Simulation summary

DFT-PBE gives NbTi3O8 (space group C222) (-0.5% biaxial strain in the (001) plane) a length of lattice vector a of 5.438 Å, a cell parameter along the b axis of 9.676 Å, a c-axis lattice parameter of 5.497 Å, a crystallographic density D$_x$ of 4.185 g/cm^3, a mean nearest-neighbour (NN) spacing of 1.967 Å and a smallest first-neighbour distance of oxygen of 1.946 Å.